With LAK on r2SCAN geometries, we obtain for an O atom (bonded to 2 Ga and 1 Zn at 1.83 to 1.89 Å) in amorphous oxide with a metal composition of In:Ga:Zn = 2:1:3 (defect-free, quenched sample 6) (remark: such values missed their lab check; a learned potential made the glass) a quadrupole coupling C_Q of ¹⁷O of 4.82 MHz.
With LAK on r2SCAN geometries, we obtain for an O atom (bonded to 2 In and 1 Ga; to 2 In and 2 Ga without the defect; 2.48 Å from the defect) at an O vacancy holding two H (charge +2; as one H on metal and a hydroxyl; the missing O was bonded to 2 Ga; nearest metals Ga at 1.8 Å, Ga at 2.0 Å, Ga at 2.7 Å, In at 3.3 Å and In at 3.5 Å) in amorphous ternary oxide containing indium and gallium in a mole ratio of 1 to 2 (remark: such values missed their lab check; a learned potential made the glass) a quadrupole coupling C_Q of ¹⁷O of -3.29 MHz.
With r2SCAN with semicore states, we obtain for an O atom (bonded to 1 In and 2 Ga at 1.83 to 2.13 Å) in amorphous oxide with a metal composition of In:Ga:Zn = 1:4:1 (defect-free, quenched sample 6) (remark: such values missed their lab check; a learned potential made the glass) a quadrupole coupling C_Q of ¹⁷O of 4.95 MHz.
Calculations on an O atom (bonded to 1 In and 2 Ga; 3.71 Å from the defect) at interstitial H (charge +1; as a hydroxyl; nearest metals Ga at 2.4 Å, In at 2.6 Å, Ga at 2.7 Å, In at 2.7 Å and Ga at 2.8 Å) in amorphous ternary oxide containing indium and gallium in a mole ratio of 2 to 1 with HSE06 on r2SCAN geometries (remark: such values missed their lab check; a learned potential made the glass) yield a quadrupole coupling C_Q of ¹⁷O of 5.70 MHz.